First-principles data

formula, theory, remark, adsorption energy from the free atom (negative if bound) [eV]
a single Cu adatom on Cu(111) with Si in a quarter of its top layer, DFT (PBEsol), the same calculation in r2SCAN+rVV10 missed its lab check on metal adatoms; the added element's arrangement is assumed, -3.067